compound & symmetry & system & functional & remark & result \\
\hline
LiSrAs & Pnma & (010) surface, 11.2 Å film & LDA & - & CBM depth below vacuum 2.33 eV \\
Hf5Ge3 & #193 & Ti replacing Hf (TiHf) (8-fold site), 10% Ti substitution & WC & - & electronic density of states near the Fermi level (within about 0.4 eV) 0.528 states/eV per atom \\
Al3NP2 & #115 & neutral antisite N on the P sublattice (NP) (site 1 of 3), 48-atom cell, chemical potentials of the pure elements & r2SCAN+D4 & doubtful: it includes the strain energy of another functional's geometry & E_f -1.05 eV \\
Ca2CuO3 & Immm & (100) surface, 9.7 Å film & r2SCAN & - & mean nearest-neighbor separation 2.011 Å; vertical distance between the film's topmost and bottommost nuclei 8.054 Å; minimum nearest-neighbour distance 1.892 Å \\